According to HSE06, Cs2Rb11Ag2P5 (#194) has a theoretical band gap of 0.78 eV.
According to r²SCAN+D4, ordered AlGe0.5Si0.5Te (#164) has a theoretical band gap of 1.17 eV.
At the r²SCAN+rVV10 level, Sc2Hf3N6 (#12) (ISPIN = 1) shows a theoretical band gap of 0.00 eV.
According to PBEsol, 1T-iridium ditelluride has a shear modulus of 29 GPa and a Young's modulus of 76 GPa.
At the HSE06 level, CeThO4 (I41/amd) shows a theoretical band gap of 3.53 eV.
According to r²SCAN+rVV10, Ca15MgBi8I8 (#7) has a magnetic moment of 0.00 μB/atom.
According to r2SCAN, Ni4Pt5 (#12) has a largest atomic moment of 0.99 μB, a magnetisation of 0.54 T, a size of the spin polarisation at Fermi level of 70 % and a lead of parallel spins over the best other order of 53 meV per magnetic atom.
According to r²SCAN0, CdPd7BrF15 (R3) has a theoretical band gap of 3.72 eV.